Relaxed structures from a DFT study of interstitial O in InP (F-43m)

They can include metastable forms, forms that only their symmetry keeps from distorting, and reference structures, such as a clean host or a free molecule. Many lattices were held, and may come from another functional. Learned potentials proposed many of the starting structures, and made any amorphous part.

A supercell with the defect (32 In, 1 O and 32 P atoms), relaxed in r2SCAN:
65
Lattice="0 0 11.8134 0 11.8135 0 -11.8135 0 0" pbc="T T T"
In -5.867 0.031 0
In -8.851 2.945 0.024
In -2.927 8.826 0.016
O -0.886 5.582 1.241
P -10.195 7.512 1.442
P -10.343 1.468 1.485
P -4.417 1.495 1.496
P -7.373 4.431 1.474
P -4.421 7.352 1.494
P -1.474 10.337 1.468
P -7.325 10.394 1.493
P -1.689 4.315 1.748
In -8.864 5.913 2.924
In -0.019 8.82 2.907
In -5.902 8.85 2.942
In -5.944 2.932 2.966
In -0.03 2.87 3.011
In -8.881 11.797 2.957
In -2.969 11.79 2.955
In -3.143 5.851 3.125
P -7.41 1.455 4.439
P -10.347 4.429 4.395
P -7.392 7.384 4.421
P -1.5 7.356 4.401
P -10.365 10.308 4.414
P -4.439 10.321 4.434
P -1.512 1.423 4.475
P -4.567 4.367 4.568
In -2.976 2.92 5.941
In -8.876 2.969 5.884
In -0.005 5.907 5.875
In -8.864 8.868 5.89
In -2.94 8.855 5.889
In -11.806 11.799 5.905
In -5.915 11.807 5.907
In -5.976 5.934 5.967
P -10.335 1.482 7.368
P -4.448 1.451 7.416
P -7.414 4.419 7.401
P -1.476 4.425 7.362
P -10.337 7.381 7.362
P -4.426 7.395 7.377
P -7.387 10.332 7.383
P -1.495 10.359 7.36
In -8.851 0.024 8.845
In -0.016 2.947 8.834
In -8.855 5.917 8.843
In -2.951 5.903 8.829
In -11.802 8.919 8.786
In -5.916 2.963 8.864
In -5.89 8.875 8.854
In -2.957 11.801 8.879
P -1.476 7.454 10.23
P -7.376 1.479 10.346
P -1.477 1.482 10.333
P -10.301 4.395 10.302
P -4.425 4.44 10.322
P -7.369 7.395 10.321
P -10.324 10.356 10.312
P -4.414 10.317 10.364
In -11.502 6.233 11.515
In -11.81 0.003 11.8
In -2.961 2.965 11.805
In -5.904 5.915 11.803
In -8.754 8.973 11.781

A supercell with the defect (32 In, 1 O and 32 P atoms), relaxed in HSE06:
65
Lattice="0 0 11.8134 0 11.8135 0 -11.8135 0 0" pbc="T T T"
In -5.873 0.026 -0.001
In -8.852 2.948 0.024
In -2.975 2.95 0.001
In -2.927 8.831 0.015
O -0.885 5.532 1.201
P -10.202 7.507 1.443
P -10.345 1.472 1.486
P -4.429 1.482 1.501
P -7.373 4.433 1.474
P -4.421 7.358 1.494
P -1.474 10.34 1.469
P -7.332 10.39 1.491
P -1.696 4.296 1.75
In -8.863 5.914 2.925
In -0.017 8.825 2.909
In -5.904 8.852 2.943
In -5.946 2.932 2.968
In -0.031 2.867 3.021
In -8.881 11.8 2.955
In -2.969 11.787 2.96
In -3.135 5.855 3.119
P -7.412 1.457 4.44
P -10.347 4.43 4.398
P -7.392 7.385 4.422
P -1.498 7.36 4.403
P -10.362 10.312 4.414
P -4.441 10.322 4.437
P -1.514 1.421 4.481
P -4.56 4.371 4.559
In -2.977 2.923 5.942
In -8.877 2.969 5.887
In -0.005 5.909 5.877
In -8.864 8.869 5.89
In -2.941 8.856 5.89
In -11.804 11.798 5.907
In -5.916 11.809 5.909
In -5.968 5.934 5.96
P -10.338 1.484 7.37
P -4.449 1.453 7.416
P -7.406 4.42 7.395
P -1.477 4.429 7.363
P -10.335 7.384 7.363
P -4.426 7.395 7.377
P -7.388 10.335 7.383
P -1.494 10.359 7.361
In -8.851 0.027 8.846
In -0.016 2.952 8.836
In -8.844 5.92 8.836
In -2.948 5.908 8.833
In -11.799 8.921 8.789
In -5.914 2.965 8.867
In -5.889 8.877 8.853
In -2.955 11.804 8.878
P -1.472 7.459 10.232
P -7.377 1.482 10.347
P -1.478 1.486 10.335
P -10.291 4.4 10.291
P -4.421 4.441 10.326
P -7.367 7.396 10.322
P -10.324 10.36 10.314
P -4.414 10.32 10.361
In -11.502 6.225 11.513
In -11.811 0.006 11.801
In -5.901 5.916 11.804
In -8.76 8.967 11.781

A supercell with the defect (32 In, 1 O and 32 P atoms), relaxed in PBEsol:
65
Lattice="0 0 11.8134 0 11.8135 0 -11.8135 0 0" pbc="T T T"
In -5.863 0.034 0.001
In -8.849 2.943 0.024
In -2.925 8.827 0.017
O -0.863 5.593 1.26
P -10.195 7.511 1.44
P -10.345 1.468 1.486
P -4.412 1.501 1.496
P -7.373 4.43 1.473
P -4.422 7.354 1.494
P -1.474 10.341 1.466
P -7.324 10.397 1.493
P -1.684 4.322 1.754
In -8.866 5.91 2.923
In -0.021 8.82 2.903
In -5.903 8.85 2.942
In -5.946 2.93 2.966
In -0.035 2.863 3.017
In -8.882 11.797 2.957
In -2.971 11.789 2.956
In -3.15 5.852 3.128
P -7.411 1.454 4.44
P -10.35 4.426 4.395
P -7.394 7.383 4.419
P -1.501 7.356 4.398
P -10.366 10.305 4.411
P -4.44 10.32 4.435
P -1.515 1.416 4.481
P -4.57 4.364 4.569
In -2.977 2.918 5.942
In -8.877 2.969 5.884
In -0.006 5.908 5.874
In -8.865 8.867 5.888
In -2.938 8.855 5.887
In -11.804 11.791 5.907
In -5.915 11.807 5.909
In -5.977 5.936 5.966
P -10.336 1.48 7.366
P -4.449 1.45 7.418
P -7.415 4.421 7.399
P -1.479 4.428 7.359
P -10.337 7.382 7.362
P -4.427 7.398 7.374
P -7.388 10.332 7.382
P -1.496 10.357 7.362
In -8.852 0.024 8.845
In -0.019 2.947 8.828
In -8.853 5.92 8.842
In -2.954 5.905 8.827
In -11.802 8.916 8.788
In -5.918 2.964 8.863
In -5.89 8.876 8.854
In -2.957 11.801 8.88
P -1.477 7.451 10.23
P -7.376 1.478 10.346
P -1.477 1.486 10.332
P -10.295 4.389 10.294
P -4.427 4.441 10.32
P -7.368 7.396 10.321
P -10.324 10.355 10.312
P -4.413 10.317 10.365
In -11.494 6.227 11.508
In -11.809 0.005 11.795
In -2.955 2.973 11.806
In -5.904 5.915 11.803
In -8.752 8.974 11.782

A supercell with the defect (32 In, 1 O and 32 P atoms), relaxed in RPBE:
65
Lattice="0 0 11.8134 0 11.8135 0 -11.8135 0 0" pbc="T T T"
In -5.857 0.039 -0.001
In -8.847 2.941 0.026
In -2.923 8.819 0.022
O -0.883 5.63 1.285
P -10.186 7.518 1.439
P -10.342 1.464 1.483
P -4.405 1.508 1.489
P -7.369 4.429 1.473
P -4.422 7.35 1.498
P -1.471 10.339 1.465
P -7.319 10.403 1.494
P -1.689 4.329 1.76
In -8.868 5.908 2.919
In -5.907 8.848 2.941
In -0.026 8.809 2.902
In -2.973 11.787 2.949
In -5.945 2.924 2.964
In -0.029 2.866 3.008
In -8.886 11.79 2.96
In -3.167 5.848 3.145
P -7.414 1.451 4.439
P -10.35 4.428 4.392
P -7.396 7.38 4.418
P -1.508 7.355 4.404
P -10.37 10.297 4.411
P -4.442 10.322 4.432
P -1.512 1.415 4.472
P -4.583 4.354 4.584
In -2.972 2.911 5.94
In -8.876 2.974 5.879
In -0.006 5.909 5.872
In -8.863 8.867 5.889
In -2.938 8.864 5.888
In -11.799 11.795 5.902
In -5.915 11.807 5.908
In -5.983 5.941 5.974
P -4.448 1.447 7.419
P -10.332 1.483 7.363
P -7.417 4.418 7.403
P -1.476 4.424 7.356
P -10.336 7.378 7.362
P -4.424 7.401 7.373
P -7.387 10.331 7.383
P -1.495 10.365 7.361
In -8.85 0.025 8.843
In -0.019 2.943 8.826
In -8.859 5.914 8.847
In -2.953 5.903 8.82
In -11.801 8.918 8.783
In -5.915 2.963 8.863
In -5.889 8.876 8.855
In -2.959 11.798 8.885
P -1.479 7.45 10.225
P -7.375 1.478 10.345
P -1.476 1.483 10.333
P -10.303 4.381 10.302
P -4.425 4.444 10.317
P -7.369 7.393 10.319
P -10.323 10.354 10.309
P -4.412 10.311 10.371
In -11.493 6.232 11.507
In -11.807 0.002 11.794
In -2.946 2.983 11.799
In -5.903 5.915 11.802
In -8.743 8.981 11.778
